Calculated properties

Calculations on HgZn3 (No. 194) with r2SCAN yield an energy of formation of 0.09 eV/atom.